Calculated properties

## amorphous In-Ga-Zn oxide (In:Ga:Zn = 1:3:2), O atom (of a hydroxyl; neighbours Ga at 1.83 Å (which has 4 O), Zn at 2.19 Å (3 O); H at 0.979 Å; 0.98 Å from the defect) at interstitial H (charge -1; as a hydroxyl; nearest metals Ga at 2.3 Å, Zn at 2.5 Å, Ga at 2.8 Å, Zn at 2.8 Å and Ga at 2.9 Å)
HSE06 ΔSCF on r2SCAN geometries results
remark: a learned potential made the glass; metals trap two of the electrons, and in HSE06 such forms are almost never as stable as charge +1; without the cell's charged background, about 0.2 eV higher per unit of positive charge
core-level O 1s binding-energy shift (relative to its element's mean in the defect-free film): 1.26 eV

## diamond (carbon), Ge(C)-O(C), charge -2, atom: O with 1 C at 1.26 Å and 1 Ge at 1.70 Å, part of the defect
PBEsol ΔSCF on r2SCAN geometries results
remark: such values missed their lab check
core-level O 1s binding-energy shift (relative to interstitial O at charge 0): -4.04 eV